Simulation summary

compound & space group & case & theory & remark & result & lab value \\
\hline
tetragonal Cd1 O1(100) surface & #140 & 7.6-Å-thick slab & PBEsol & - & calculated band gap 0.2 eV & bulk Cd1 O1 (Fm-3m): optical gap = 2.3 eV \\
Au1 Ga1 Zr1 & - & (11-20) film, about 9 Å thick, with copper in place of the outermost gold & HSEsol & - & calculated band gap 0.0 eV & - \\
tetragonal Cd1 S1 Te2 Zn2(100) surface & #119 & 4.2-Å-thick slab & HSE06 & - & calculated smallest direct gap 2.437 eV & - \\
orthorhombic C3 Mo1 Ti2 & #62 & Sc-on-Ti substitution (site 1 of 2), 1 in every 16 substituted & HSE06 & - & substitution energy 0.6 eV & - \\
trigonal Ag1 Lu1 Te2(11$\bar{2}$0) surface & #164 & 10.6-Å-thick slab & HSE06 & - & electron affinity 3.9 eV & - \\
orthorhombic Cu2 Y1 Zn1(100) surface & #62 & 6.8-Å-thick slab & HSE06 & - & calculated band gap 0.0 eV & - \\
skutterudite BaRu$_4$Sb$_{12}$ & - & Os-on-Ru substitution, 1 in every 8 substituted & r2SCAN & - & density of states within about 0.4 eV of the Fermi level 0.649 states/eV per atom & - \\
monoclinic C6 Hf2 Nb3 Ti1(110) surface & #12 & 9.0-Å-thick slab & rev-vdW-DF2 & - & density of states within about 0.2 eV of the Fermi level 0.279 states/eV per atom & - \\
orthorhombic Cl1 F3 Pd1 Rb2(110) surface & #38 & 3.5-Å-thick slab & HISS & - & ionization potential 7.1 eV & - \\
rhombohedral As1 Ga3 In4 P6 & #160 & Sb-on-P substitution (site 1 of 6), 1 in every 18 substituted & r2SCAN & - & substitution energy 0.3 eV & - \\
cubic C1 Lu3 Tl1 & #221 & Sr-on-Lu substitution, 1 in every 24 substituted & HSE06 & - & substitution energy 2.0 eV & - \\
CaIrCoSi2 & I-4m2 & - & r2SCAN & without LO-TO splitting & highest zone-center phonon frequency 422 cm⁻¹ & - \\
orthorhombic Ag2 Ge3 Hg1 Yb3 & #38 & - & LDA & - & formation energy -0.7 eV per atom & - \\
hexagonal Mo2 Te8 V1 W1 & #187 & Nb-on-W substitution, 1 in every 4 substituted & PBEsol+DMFT & - & largest lasting moment of a d shell in the paramagnet 0.793 μB; largest instantaneous moment of a d shell 2.021 μB & - \\
Cs2K2HgSb2 & R-3m & (11-20) surface, 15.2 Å film & r2SCAN+SOC & doubtful: it includes the strain energy of another functional's geometry & surface energy 0.2 J/m² & - \\
L12 YPd$_3$(111) surface & - & 7.0-Å-thick slab & HSE06 & doubtful: it includes the strain energy of another functional's geometry & surface energy 1.4 J/m² & - \\